An O atom (bonded to 4 In; 3.47 Å from the defect) at interstitial H (charge -1; as a hydroxyl; nearest metals Ga at 2.5 Å, Zn at 2.7 Å, In at 2.8 Å, In at 3.1 Å and In at 3.1 Å) in underdense amorphous InGaZnO$_{4}$ of density 4.75 g/cm³ was studied in HSE06 on r2SCAN geometries (remark: such values missed their lab check; a learned potential made the glass; metals trap two of the electrons, and in HSE06 such forms are almost never as stable as charge +1; includes a lasting rearrangement of the glass; the sign means little, as η is near 1), where its nuclear quadrupole coupling constant C_Q of ¹⁷O equals 2.04 MHz.